Simulation summary

When the (010) surface of LaPd in Cmcm, #63 is calculated with RPBE, the N adsorption energy (RPBE) is -0.76 eV.